First-principles data

| compound | space group | system | functional | remark | result |
|---|---|---|---|---|---|
| Sr4IrO6 | No. 167 | - | r2SCAN (on a learned potential's structures, which DFT didn't relax again where its forces were small, with any size correction from that potential's own relaxations) | here with no correction for the supercell's size | migration barrier for O by vacancies in all three directions 1.14 eV |
| Zr2C (dizirconium carbide) | No. 166 | - | r2SCAN+rVV10 | - | shear modulus 67 GPa; Young's modulus 170 GPa |
| HfFeCo2 | No. 123 | (102)-oriented surface | r²SCAN | - | surface energy 2.35 J/m² |
| Zr3C2O2 | No. 166 | - | r²SCAN | - | bulk modulus 224 GPa |